As2AuCuK4 [C2/m] | LDA | theoretical maximum gap around the Fermi energy: 0.966 eV | theoretical occupied-unoccupied gap: 0.966 eV
Al5MoRu6 (001) [Immm], slab thickness = 12.7 Å | PET-OMAD-S (machine-learned potential) | surface energy σ: 2.36 J/m2
BaNPt [P42/mmc], substitutional Au impurity at the Pt site, 1 out of 8 | HSE | ΔE_sub: 1.47 eV
lead zirconate titanate 50/50 [Cm], substitutional Sb impurity at the Zr site, 1 out of 4 | r²SCAN | theoretical maximum gap around the Fermi energy: 2.519 eV | theoretical occupied-unoccupied gap: 0.000 eV
As3Ga6In2PSb4 [Fmm2] | r²SCAN | cell volume per atom: 26.8 Å³ per atom
GaGeMn2 [I4mm] | r²SCAN | cell volume per atom: 15.8 Å³ per atom
Ca2NiZn7 [P-4m2], neutral Zn vacancy (site 1 of 5), 30-atom cell | HSE | electronic density of states near the Fermi level (within about 0.4 eV): 0.345 states/eV per atom
Al5Cu2 [R-3m], substitutional In impurity at the Al site (next to 12 Al), 1 out of 35 | GGA-PBEsol | electronic density of states near the Fermi level (within about 0.4 eV): 0.354 states/eV per atom
HfCo2Al [Fm-3m] | GGA-PBEsol | electronic density of states near the Fermi level (within about 0.4 eV): 0.546 states/eV per atom | spin polarization P close to the Fermi level: 32.43 % | max. atomic spin moment ms: 0.561 μ_B
KAgF6 [R-3m], (11-20) surface, 11.5 Å film | GGA-PBEsol | electron affinity χ: 8.19 eV
HLuTe (11-20) [P-6m2], slab thickness = 7.7 Å | HSE | slab thickness d between the centres of the outermost atoms: 6.646 Å | minimum atomic pair distance r_min: 2.038 Å
BY [R-3m], neutral Y vacancy, 28-atom supercell, B-rich conditions | r²SCAN | defect formation enthalpy ΔHf: 1.72 eV